Within DFT-r2SCAN, an O atom (bonded to 1 In, 1 Ga and 1 Zn; to 2 In, 1 Ga and 1 Zn without the defect; 2.68 Å from the defect) at interstitial H (charge -1; as a hydroxyl; nearest metals In at 2.5 Å, Ga at 2.6 Å, Ga at 2.7 Å, In at 2.8 Å and Ga at 2.9 Å) in amorphous InGaZnO4 (remark: such values missed their lab check; a learned potential made the glass; metals trap two of the electrons, and in HSE06 such forms are almost never as stable as charge +1) is found to have a C_Q (e²qQ/h) of ¹⁷O of 3.68 MHz and a η (EFG) of 0.68. Within LAK on r2SCAN geometries, an O atom (bonded to 3 In and 1 Zn; 2.71 Å from the defect) at interstitial H (charge -1; as H on metal; nearest metals Zn at 1.7 Å, Zn at 1.8 Å, In at 2.1 Å, In at 3.1 Å and In at 3.3 Å) in amorphous 2:1:1 indium-gallium-zinc oxide (remark: such values missed their lab check; a learned potential made the glass; usually not the lowest form at this charge) is found to have a C_Q (e²qQ/h) of ¹⁷O of -2.86 MHz. Within HSE06 on r2SCAN geometries, an O atom (bonded to 2 In and 1 Zn; 3.05 Å from the defect) at interstitial H (charge -1; as a hydroxyl; nearest metals Ga at 2.4 Å, Zn at 2.6 Å, In at 2.7 Å, In at 2.7 Å and Zn at 3.0 Å) in amorphous 1:3:6 indium-gallium-zinc oxide (remark: such values missed their lab check; a learned potential made the glass; metals trap two of the electrons, and in HSE06 such forms are almost never as stable as charge +1; the sign means little, as η is near 1) is found to have a C_Q (e²qQ/h) of ¹⁷O of -4.81 MHz. Within HSE06 on r2SCAN geometries, an O atom (bonded to 1 Ga and 3 Zn; 3.40 Å from the defect) at interstitial H (charge +1; as a hydroxyl; nearest metals Ga at 2.5 Å, Zn at 2.6 Å, Zn at 2.6 Å, Ga at 2.7 Å and In at 2.7 Å) in amorphous In-Ga-Zn oxide (In:Ga:Zn = 1:1:2) (remark: such values missed their lab check; a learned potential made the glass) is found to have a C_Q (e²qQ/h) of ¹⁷O of -4.81 MHz. Within LAK on r2SCAN geometries, an O atom (bonded to 1 In, 1 Ga and 2 Zn; 2.99 Å from the defect) at an O vacancy holding two H (charge 0; as two H on metals; the missing O was bonded to 1 Ga and 2 Zn; nearest metals Zn at 1.8 Å, Zn at 1.9 Å, Ga at 2.4 Å, Zn at 3.3 Å and Ga at 3.3 Å) in amorphous 1:1:4 indium-gallium-zinc oxide (remark: such values missed their lab check; a learned potential made the glass) is found to have a C_Q (e²qQ/h) of ¹⁷O of -2.38 MHz. Within LAK on r2SCAN geometries, an O atom (bonded to 2 In and 1 Zn; 3.92 Å from the defect) at an O vacancy holding two H (charge +2; as one H on metal and a hydroxyl; the missing O was bonded to 1 In, 1 Ga and 2 Zn; nearest metals Ga at 1.8 Å, Zn at 2.1 Å, In at 2.5 Å, Zn at 2.9 Å and Zn at 3.5 Å) in amorphous 4:2:3 indium-gallium-zinc oxide (remark: such values missed their lab check; a learned potential made the glass) is found to have a C_Q (e²qQ/h) of ¹⁷O of 5.05 MHz. An O atom (bonded to 4 In; 3.61 Å from the defect) at interstitial H (charge -1; as H on metal; nearest metals In at 1.8 Å, In at 1.9 Å, Ga at 3.1 Å, Ga at 3.3 Å and In at 3.3 Å) in amorphous In-Ga-Zn oxide (In:Ga:Zn = 10:1:1) was studied in DFT-r2SCAN (remark: such values missed their lab check; a learned potential made the glass; usually not the lowest form at this charge; includes a lasting rearrangement of the glass), where its C_Q (e²qQ/h) of ¹⁷O equals 1.26 MHz and its η (EFG) equals 0.87.